* pristine (100) surface of TiN, reaction [C4H9S]* + Ru(chd)(CO)3 → [C4H9S]Ru(chd)(CO)2* + CO (Ru(chd)(CO)3 = tricarbonyl(1,3-cyclohexadiene)ruthenium) at a full inhibitor layer of butanethiol (bound by BuSH → C4H9S* + ½ H2; 5.6 per nm²), less one molecule per cell,, 1.78 nm² surface unit cell: optB88-vdW//r²SCAN+rVV10 (remark: not checked against measurements; a higher saddle may lie on the way; an unconfirmed saddle; the reference layer relaxed to a lower form) energy of the transition state with respect to the separated reactants 2.02 eV, E_TS − E_IS, with the adsorbed state as initial state (IS) 2.73 eV
* gaseous MnI(CO)5⁺, doublet, cation of: pentacarbonyliodomanganese: ωB97X-D3(BJ) maximum bond angle θ(C-Mn-I) 180 deg
* polar orthorhombic (Pca21) ZrO2 with Ba on 3.12% of the cation sites and compensating vacancies on 1.56% of the O sites, stress-free, one quasi-random Zr31BaO63 cell: r²SCAN+rVV10 (remark: not checked against measurements) mean optical dielectric constant 5.03
* gaseous FeOBr⁻, anion of: bromooxoiron: ωB97M-V//ωB97X-D3(BJ) spin degeneracy of the electronic ground state 5
* Co (P6₃/mmc), C atoms randomly occupying interstitial sites, c = 3.1/100 per lattice site, FM starting guess, static ions, averaged over current directions: r²SCAN + Kubo-Greenwood on PBEsol geometries (remark: not checked against measurements; functionals differ widely on it; this functional tends to overestimate metals' moments) spin-resolved residual resistivity for spin aligned with the starting magnetization 35 micro-ohm cm, ρ_0↓ (↓ = spin antiparallel to the starting moments) 49 micro-ohm cm
* gaseous ZrCl⁻, triplet, anion of: zirconium monochloride: ωB97M-V//ωB97X-D3(BJ) (remark: the singlet is spin-contaminated, so the true gap is probably about twice this) singlet energy relative to the triplet (without ZPE) 0.30 eV
* ZrO₂:Ce (Pca2₁, Ce on 3.12% of cation sites), stress-free, single Zr₃₁CeO₆₄ special quasirandom structure, collective polarization reversal through the nonpolar tetragonal intermediate: HSE06 on r²SCAN+rVV10 geometries calculated energy gap (at the transition state) 4.18 eV
* clean (010)-oriented NiSi surface (Pnma convention, b shorter than a and c), Si atom (bonded to 3 Cl and Si; one of 2 alike) of intact adsorbed Si2Cl6, adsorbed at a surface density of 0.89 × 10¹⁴ per cm²: r²SCAN ΔSCF on r²SCAN+rVV10 geometries (remark: not checked against measurements; the thin slab distorts; the surface is metastable, as it has a lower form; at best metastable, as a reacted form is lower) Si 2p3/2 core-level shift relative to Si bonded to 3 Cl and one Si in gas-phase Si₂Cl₆ after adding the work function of the adsorbate-free surface -1.33 eV, initial-state contribution to the Si 2p3/2 core-level shift relative to Si bonded to 3 Cl and Si in gas-phase Si₂Cl₆ (work function of the adsorbate-free surface added) 0.66 eV, final-state relaxation component of the Si 2p3/2 chemical shift referenced to Si bonded to 3 Cl and Si in the free Si₂Cl₆ molecule after adding the work function of the surface without the adsorbate -1.99 eV